Zr3Co2Ga4(010) surface [C2/m, no. 12], d_slab = 8.1 Å by r²SCAN+rVV10 (remark: doubtful: it includes the strain energy of another functional's geometry) → surface energy 2.2 J/m2
Au3In4Sn2(100) surface [I-4m2, no. 119], d_slab = 9.3 Å by r²SCAN+SOC (remark: doubtful: it includes the strain energy of another functional's geometry) → surface energy 0.6 J/m2
Hf3Au5(110) surface [P4/mmm, no. 123], d_slab = 9.9 Å by r2SCAN → surface energy 1.3 J/m2
ordered Ba0.5Ca0.5As(11-20) surface [P-6m2, no. 187], d_slab = 9.5 Å by LDA (remark: doubtful: it includes the strain energy of another functional's geometry) → surface energy 0.8 J/m2
AuCuGa2O4(11-20) surface [P-6m2, no. 187], d_slab = 7.5 Å by r2SCAN → surface energy 1.2 J/m2
Pb3SnSe4(010) surface [C2/m, no. 12], d_slab = 10.7 Å by PET-MAD-S 1.6 (machine-learned potential) → surface energy 0.5 J/m2
KAg2VO4(100) surface [I-42m, no. 121], d_slab = 11.6 Å by LDA (remark: doubtful: it includes the strain energy of another functional's geometry) → surface energy 0.5 J/m2
Mg4CuO5(110) surface [I4/mmm, no. 139], d_slab = 6.3 Å by PBEsol (remark: doubtful) → surface energy 0.9 J/m2
Hf4VN4(110) surface [I4/m, no. 87], d_slab = 9.8 Å by PBEsol → surface energy 3.0 J/m2
RuRhPt2Al4(110) surface [P4mm, no. 99], d_slab = 6.5 Å by PBEsol → surface energy 1.7 J/m2
Ba2LaO3 [Immm], (010) surface, 10.6 Å film by HSE06 (remark: doubtful: it includes the strain energy of another functional's geometry) → surface energy 0.3 J/m2
LiGeBiTe3(11-20) surface [P3m1, no. 156], d_slab = 8.5 Å by LAK (remark: doubtful: it includes the strain energy of another functional's geometry) → surface energy 0.1 J/m2
TiTaO4(001) surface [P2/c, no. 13], d_slab = 7.5 Å by r²SCAN+rVV10 → surface energy 1.8 J/m2
NaBC(11-20) surface [P6_3/mmc, no. 194], d_slab = 5.6 Å by PET-MAD-S 1.6 (machine-learned potential) → surface energy 1.6 J/m2
Al2B2P3As [P3m1], (11-20) surface, 5.3 Å film by PBEsol → surface energy 0.6 J/m2
Co2CuAl3 [P4/mmm], (110) surface, 8.0 Å film by HSE06 (remark: doubtful: it includes the strain energy of another functional's geometry) → surface energy 2.0 J/m2